According to r²SCAN, orthorhombic nickel chromium oxide NiCr2O4 (Imma, No. 74) has a theoretical density of 5.29 g/cm^3 and a cohesive energy of 5.33 eV/atom. As measured, NiCr2O4 (spinel, Fd-3m) has a density of 5.27 g/cm³.

According to r2SCAN+rVV10, tetragonal Cs4NbSbCl12 (P4/mmm, No. 123) has a formation enthalpy of -1.89 eV/atom.

According to r²SCAN, monoclinic barium vanadium sulfide BaVS3 (C2/c, No. 15) has a largest local moment of 1.67 Bohr magnetons, a μ_0M_s of 0.00 T and an energy change from FM to the most stable non-FM ordering of -6 meV per magnetic atom.

At the r2SCAN+rVV10 level, monoclinic cesium chromium titanium chloride Cs2CrTiCl6 (C2/m, No. 12) shows a volume of 27.1 A^3/atom.

At the HSE level, pyrochlore Lu2Ti2O7 shows a formation enthalpy of -3.45 eV/atom.

According to HSE, orthorhombic zinc manganese sulfide ZnMnS2 (Pmc21, No. 26) has a calculated Eg (direct) of 3.60 eV.

At the vdW-DF-cx level, orthorhombic Mg(OH)2 (Fdd2, No. 43) shows a formation enthalpy of -1.75 eV/atom. When Mg(OH)2 (P-3m1) is measured, the formation enthalpy is -217.8 kcal/mol.

According to r2SCAN+U, CaCrF6 (R-3) has a formation enthalpy of -3.27 eV/atom.

According to GGA-PBE, BeIn2O4 (Fd-3m) has a modulus of rigidity of 76 GPa and a Young's modulus E of 194 GPa.

At the r²SCAN level, tetragonal Ta-Ir compound TaIr7 (P4/mmm, No. 123) shows a modulus of rigidity of 222 GPa and a Young's modulus E of 553 GPa.

At the r²SCAN level, orthorhombic Ca-Au-Zn compound CaAuZn (Pnma, No. 62) shows a modulus of rigidity of 17 GPa and a Young's modulus E of 46 GPa.

At the GGA-PBE level, Ba2CuO2Cl (R-3m) shows a calculated VBM–CBM gap of 2.36 eV.